When rhombohedral FeCr₂SnO₆ (space group R3, rhombohedral) is calculated with DFT-PBEsol, the net magnetic moment μ is 0.20 Bohr magnetons per atom.

When trigonal WV₃S₆Te₂ (space group P3m1, trigonal) is calculated with optB86b-vdW, the net magnetic moment μ is 0.20 Bohr magnetons per atom.

When tetragonal Sr₂Cr₂OSe₂F₂ (space group I4/mmm, tetragonal) (at 12 gigapascals) is calculated with SCAN, the net magnetic moment μ is 0.87 Bohr magnetons per atom.

When trigonal NbReS₃Se (space group P3m1, trigonal) is calculated with rVV10, the net magnetic moment μ is 0.06 Bohr magnetons per atom.

When tetragonal IrNi (space group P4/mmm, tetragonal) (at the lattice parameters of IrRh) is calculated with N12, the net magnetic moment μ is 0.00 Bohr magnetons per atom.

When hexagonal TlCoCl₃ (space group P6₃/mmc, hexagonal) ((10-10) plane strained biaxially by -2.4%) is calculated with DFT-HSE06, the net magnetic moment μ is 0.60 Bohr magnetons per atom.

We ran DFT-r2SCAN on triclinic MnCr₂Se₄ (space group P-1, triclinic) ((001) plane strained biaxially by -2%) (remark: doubtful) and found that its net magnetic moment μ is 0.00 Bohr magnetons per atom.

When tetragonal ordered Ti₁.₅Hf₀.₅Cu (space group P4/mmm, tetragonal) (at the lattice parameters of Sc₃HfCu₂) is calculated with DFT-r2SCAN, the net magnetic moment μ is 0.37 Bohr magnetons per atom.

We ran DFT-PBEsol on cubic TiAu₃ (space group Pm-3m, cubic) and found that its net magnetic moment μ is 0.43 Bohr magnetons per atom.

When orthorhombic Sr₂Pd₂FeRuGe₄ (space group C222, orthorhombic) is calculated with vdW-DF2 (remark: doubtful), the net magnetic moment μ is 0.19 Bohr magnetons per atom.

We ran optB86b-vdW on FeCoPt2Ni4 (space group C222) and found that its net magnetic moment μ is 0.98 Bohr magnetons per atom.

We ran DFT-PBEsol on VPt (space group Pm-3m) and found that its net magnetic moment μ is 1.05 Bohr magnetons per atom.